DFT results

clean AlAs(110), gain peak (mostly the antisymmetric C-H stretch of CH3 bonded to C; the 2nd highest in wavenumber of 3 such) in the infrared difference spectrum (after less before, reacting groups only, field normal to the surface, 20 cm-1 line width) of the step AsH2C(CH3)3(g) → AsHC(CH3)3* + H* (at two bonded surface atoms (bare Al and bare As)), 1.4 nm² supercell by r2SCAN+rVV10 (remark: not checked against measurements; the product may have lower forms) -> infrared intensity gained (per cell, as that of one line of the same height) 14 km/mol
α-cristobalite SiO2(101) with 4.9 single silanols per nm², gain peak (mostly the antisymmetric deformation of CH3 bonded to C) in the infrared difference spectrum (after less before, reacting groups only, field normal to the surface, 20 cm-1 line width) of the step O-H* + Si(nPr)Cl3 → O-Si(nPr)Cl2* + HCl, 1.6 nm² cell by r2SCAN+rVV10 (remark: not checked against measurements; the product may have lower forms) -> infrared intensity gained (per cell, as that of one line of the same height) 6.2 km/mol
otherwise H-terminated Si(001)-2×1, gain peak (mostly the antisymmetric As-H stretch of AsH2 bonded to Ge) in the infrared difference spectrum (after less before, reacting groups only, field normal to the surface, 20 cm-1 line width) of the step AsH3(g) → AsH2* + H* (at the two atoms of one dimer (bare Ge and bare Ge)), 2.4 nm² supercell by r2SCAN+rVV10 (remark: not checked against measurements; this method's intensities are noisy on Si and Ge, and weak ones by twofold or more; the product may have lower forms) -> infrared intensity gained (per cell, as that of one line of the same height) 4.5 km/mol
β-Si₃N₄(0001) (NH₂: 6.0 nm⁻², NH: 6.0 nm⁻²), gain peak (mostly the antisymmetric deformation of CH3 bonded to C) in the infrared difference spectrum (after less before, reacting groups only, field normal to the surface, 20 cm-1 line width) of the step N-H* + Hf(MeCp)2Me(OMe) → N-Hf(MeCp)2(OMe)* + CH4, 1.5 nm² supercell by r2SCAN+rVV10 (remark: not checked against measurements; the product may have lower forms) -> infrared intensity gained (per cell, as that of one line of the same height) 12 km/mol
OH/H-terminated Ge(100)-(2×1) (one of each per dimer, all OH on the same side of the dimer row), gain peak (mostly the antisymmetric deformation of CH3 bonded to Si) in the infrared difference spectrum (after less before, reacting groups only, field normal to the surface, 20 cm-1 line width) of the step O-H* + SiMe3(NMe2) → O-SiMe3* + HNMe2, 1.3 nm² supercell by r2SCAN+rVV10 (remark: not checked against measurements; this method's intensities are noisy on Si and Ge, and weak ones by twofold or more; the product may have lower forms) -> infrared intensity gained (per cell, as that of one line of the same height) 2.8 km/mol
hydroxylated monoclinic HfO₂(1̄11) with terminal and bridging OH densities of 2.3 and 2.3 nm⁻² respectively, gain peak (mostly the O-H stretch of hydrogen-bonded OH bonded to two Hf) in the infrared difference spectrum (after less before, reacting groups only, field normal to the surface, 20 cm-1 line width) of the step O-H* + SiMe2(NMe2)2 → O-SiMe2(NMe2)* + HNMe2, 1.3 nm² supercell by r2SCAN+rVV10 (remark: not checked against measurements; the product may have lower forms) -> infrared intensity gained (per cell, as that of one line of the same height) 25 km/mol
hydroxylated α-Al₂O₃(0001) surface with 15.3 bridging OH groups per nm², gain peak (mostly the O-H stretch of hydrogen-bonded OH bonded to two Al; the higher in wavenumber of 2 such) in the infrared difference spectrum (after less before, reacting groups only, field normal to the surface, 20 cm-1 line width) of the step O-H* + O-MoF5* → (O)2MoF4* + HF (earlier: MoF6 binds at O-H and loses F as HF), 1.4 nm² supercell by r2SCAN+rVV10 (remark: not checked against measurements; the product may have lower forms) -> infrared intensity gained (per cell, as that of one line of the same height) 34 km/mol